DFT results

[optB88-vdW] G-phase Al12Mn, cobalt replacing manganese (Co(Mn)), 1 out of 4: DOS near EF (about ±0.4 eV) = 0.308 states/eV per atom
[HSE06] W5V8 (R-3m, #166), neutral tungsten vacancy (Vac(W)) (15-fold site), supercell size: 52 atoms: DOS near EF (about ±0.4 eV) = 0.584 states/eV per atom
[LDA] Al2Cu3Y2 (C2/m, #12): DOS near EF (about ±0.4 eV) = 0.595 states/eV per atom
[r2SCAN] IrFe4Cr (F-43m, #216), platinum replacing iridium (Pt(Ir)), 1 out of 4: DOS near EF (about ±0.4 eV) = 0.830 states/eV per atom, spin polarization near EF = 35.38 %, total spin moment per cell = 61.46 μ_B, max. atomic spin moment ms = 3.272 μ_B
[HSE06] Ni2Hf3Si4 (C2/m, #12), germanium replacing silicon (Ge(Si)) (3-fold site), 1 out of 12: DOS near EF (about ±0.4 eV) = 0.272 states/eV per atom
[r2SCAN+rVV10] B11 AuTi (P4/nmm, #129), zirconium replacing gold (Zr(Au)), Zr doping level: 25%: DOS near EF (about ±0.4 eV) = 1.050 states/eV per atom
[TM] Al3Cu (I4/mmm, #139): DOS near EF (about ±0.4 eV) = 0.375 states/eV per atom
[r2SCAN+SOC] Sn3AuPt4Ca2 (C222, #21), zinc replacing tin (Zn(Sn)) (5-fold site), 1 out of 9: DOS near EF (about ±0.4 eV) = 0.413 states/eV per atom
[PBEsol] BaRuIn3 (R-3m), Ir substituting for Ru, 1 in 7: DOS near EF (about ±0.4 eV) = 0.530 states/eV per atom
[HSE06] Mg4Co (I4/m), Cd substituting for Mg, 1 in 20: DOS near EF (about ±0.4 eV) = 0.252 states/eV per atom
[r2SCAN] GeSi7C7Sn (P3m1, #156), aluminum replacing silicon (Al(Si)) (site 4 of 7), 1 out of 21: DOS near EF (about ±0.4 eV) = 0.065 states/eV per atom
[vdW-DF2] Sc4Y2AsS5 (P1, #1): DOS near EF (about ±0.4 eV) = 0.525 states/eV per atom